DFT results

Calculations on the oxygen-vacancy–nitrogen complex near the interface of Al2O3-capped In0.5Ga0.5As(110) (0.3 Å inside the amorphous Al2O3 layer, measured from interface 1 with the upper (110) face of In0.5Ga0.5As) with TASK (remark: one site in one model; one charge is only metastable; includes a wider rearrangement of the stack; the same calculation in HSE06 missed its lab check) yield a trap energy E_T − E_V for the +2/+1 transition, with respect to the In0.5Ga0.5As valence band of -1.64 eV, a trap energy E_T − E_V for the +1/0 transition, with respect to the In0.5Ga0.5As valence band of -0.35 eV and a trap energy E_T − E_V for the 0/-1 transition, with respect to the In0.5Ga0.5As valence band of 0.90 eV.